Simulation summary

C in Fd-3m, As on C's site next to Be on C's site, in its lowest form at each charge / r2SCAN / transition level above valence band (0/-1) 1.68 eV / pressure coefficient of the transition level's height above the valence band (0/-1) 6 meV/GPa / pressure coefficient of the transition level's depth below the conduction band (0/-1) -1 meV/GPa
rhombohedral Bi₂Se₃, Sr incorporated on the Bi sublattice / HSE06 + a hydrogenic model with r2SCAN's band mass (remark: spin-orbit coupling matters here, and is left out; this method missed its lab check) / transition level above valence band (0/-1) 0.00 eV / transition level below conduction band (0/-1) 0.84 eV
hafnium zirconium oxide HfZrO₄ in No. 7, Y–vacancy defect pair (Y_Zr–V_O), an ordered alloy, in its lowest form at each charge / r2SCAN (remark: not checked against measurements) / transition level above valence band (+1/0) 3.06 eV / pressure coefficient of the transition level's height above the valence band (+1/0) -6 meV/GPa / pressure coefficient of the transition level's depth below the conduction band (+1/0) 19 meV/GPa
Ge₄Se₃S in No. 2, Cr incorporated on the Ge sublattice, an ordered alloy, on the 2i site with 1 S + 2 Se neighbours at a mean 2.53 Å / r2SCAN+rVV10 with HSE06 band edges (remark: less sure for a partly filled d or f shell; this method missed its lab check) / transition level above valence band (+1/0) 0.24 eV / transition level below conduction band (+1/0) 1.21 eV / transition level above valence band (0/-1) 1.14 eV / transition level below conduction band (0/-1) 0.31 eV
gallium aluminum antimonide GaAlSb₂ in No. 115, Rh incorporated on the Ga sublattice, an ordered alloy / HSE06 (remark: spin-orbit coupling matters here, and is left out; less sure for a partly filled d or f shell; a lower state may be missing) / transition level above valence band (+1/0) 0.22 eV / transition level below conduction band (+1/0) 0.88 eV / transition level above valence band (0/-1) 0.56 eV / transition level below conduction band (0/-1) 0.53 eV
rutile SnO₂, Ga–Sb defect pair (Ga_Sn–Sb_Sn), in its lowest form at each charge / HSEsol (remark: not checked against measurements) / transition level above valence band (+1/0) 0.29 eV / pressure coefficient of the transition level's height above the valence band (+1/0) -6 meV/GPa / pressure coefficient of the transition level's depth below the conduction band (+1/0) 60 meV/GPa
single-atom Se adsorbate on free-standing puckered SnSe monolayer / dielectric-dependent range-separated hybrid r2SCAN (remark: one charge is never the lowest in HSE06 (negative U); a charge is only barely stable; such values missed their lab check) / transition level above valence band (+2/+1) 0.21 eV / transition level below conduction band (+2/+1) 1.98 eV / transition level relative to the vacuum level (+2/+1) -4.87 eV
β-Si₃N₄ in No. 176, Mg–Si defect pair (Mg_Si–Si_N), on the N site with 3 Si neighbours at a mean 1.73 Å, net spin 0 μB at charge +1 and 1 μB at charge 0 / HISS (remark: this method missed its lab check) / transition level above valence band (+1/0) 3.47 eV / transition level below conduction band (+1/0) 3.16 eV
GaAl7N8 in Cm, Pb on Ga's site, an ordered alloy / HSE06 (remark: spin-orbit coupling matters here, and is left out; a charge may not be stable; the host's gap may be too narrow; this method missed its lab check) / transition level above valence band (+1/0) 3.48 eV / transition level below conduction band (+1/0) 1.75 eV / transition level above valence band (0/-1) 3.65 eV / transition level below conduction band (0/-1) 1.58 eV
wurtzite ZnO in P63mc, In on Zn's site next to a vacancy of Zn, in its lowest form at each charge / HSE06 (remark: not checked against measurements) / transition level above valence band (0/-1) 0.85 eV / pressure coefficient of the transition level's height above the valence band (0/-1) -13 meV/GPa / pressure coefficient of the transition level's depth below the conduction band (0/-1) 29 meV/GPa
tetragonal PbTiO3 in P4mm, P on O's site, on the 2c site with 2 Ti neighbours at a mean 1.97 Å / DD-RSH-CAM (remark: an unsure finite-size correction; a charge may not be stable; this method missed its lab check) / transition level above valence band (+7/+6) 1.88 eV / transition level below conduction band (+7/+6) 1.98 eV
α-GaN, Ca–Si defect pair (Ca_Ga–Si_Ga), in its lowest form at each charge / HSEsol (remark: not checked against measurements) / transition level above valence band (+1/0) 0.17 eV / pressure coefficient of the transition level's height above the valence band (+1/0) -3 meV/GPa / pressure coefficient of the transition level's depth below the conduction band (+1/0) 39 meV/GPa